Crystal & Symmetry & Functional & Theoretical band gap [eV] \\
\hline
Al1 C2 Ta1 Ti2 & P6$_{3}$mc, #186 & r2SCAN+SOC & 0.00 \\